Computed values

crystal & symmetry & system & theory & remark & result \\
\hline
cubic Y$_{2}$O$_{3}$ & Ia$\bar{3}$ & substitutional Cu on the Y site, on the Y site with 6 O neighbours at a mean 2.28 Å, net spin 2 μB at charge +2 and 1 μB at charge +1 & HISS & the same atoms are lower as another defect & mass-weighted lattice relaxation ΔQ between the +2 and +1 charge states 2.68 amu^½ Å; largest atomic displacement between the +2 and +1 charge states 0.17 Å \\
β-Si$_{3}$N$_{4}$ & - & defect pair of substitutional Mg on the Si site and a H interstitial defect, net spin 1 μB at charge -2 and 0 μB at charge -3 & r²SCAN & one charge is never the lowest (negative U); it has rearranged away from the named sites; the pair isn't bound at some charges & mass-weighted lattice relaxation ΔQ between the -2 and -3 charge states 3.09 amu^½ Å; largest atomic displacement between the -2 and -3 charge states 0.73 Å \\
zinc-blende GaAs & - & defect pair of an As-on-Ga antisite and the Ga vacancy, net spin 1 μB at charge 0 and 0 μB at charge -1 & HSE & - & mass-weighted lattice relaxation ΔQ between the 0 and -1 charge states 3.05 amu^½ Å; largest atomic displacement between the 0 and -1 charge states 0.20 Å \\
diamond (C) & - & C self-interstitial, net spin 1 μB at charge -1 and 0 μB at charge -2, in a metastable form at charge -2 & HISS & one charge would lose its carrier to a band & mass-weighted lattice relaxation ΔQ between the -1 and -2 charge states 0.22 amu^½ Å; largest atomic displacement between the -1 and -2 charge states 0.02 Å \\
monoclinic HfO2 & P21/c & Nb on Hf's site next to Si on Hf's site, net spin 1 μB at charge 0 and 2 μB at charge -1, in a metastable form at charge 0 & HSE & - & mass-weighted lattice relaxation ΔQ between the 0 and -1 charge states 1.49 amu^½ Å; largest atomic displacement between the 0 and -1 charge states 0.10 Å \\
H_i near the SiO$_{2}$/GaN(1$\bar{1}$00) interface & - & 3.5 Å into the amorphous SiO2 from interface 2, bonded to 1 O at charge +1, bonded to 1 Si at charge -1 & HSE & one site in one model; a metastable level; this method missed its lab check; includes rebonding & 1D configuration coordinate offset ΔQ, charge states 0/-1 8.6 amu^½ Å \\
4H-SiC & - & defect pair of substitutional As on the Si site and the Si vacancy, on the hexagonal site of Si and the quasi-cubic site of Si, net spin 1 μB at charge -2 and 0 μB at charge -3, in a metastable form at charge -2 & HISS & - & mass-weighted lattice relaxation ΔQ between the -2 and -3 charge states 0.78 amu^½ Å; largest atomic displacement between the -2 and -3 charge states 0.07 Å \\
monoclinic ZrO2 & P21/c & N on O's site, on the O site with 3 Zr neighbours at a mean 2.09 Å, net spin 1 μB at charge +2 and 0 μB at charge +1, in a metastable form at charge +1 & HSE & it has rearranged away from the named sites; one charge is never the lowest (negative U) & mass-weighted lattice relaxation ΔQ between the +2 and +1 charge states 4.18 amu^½ Å; largest atomic displacement between the +2 and +1 charge states 0.50 Å \\